Computed values

- Ti4TaC5 (space group I4/m): r2SCAN (remark: without LO-TO splitting) highest-frequency Γ mode without LO–TO splitting 706 1/cm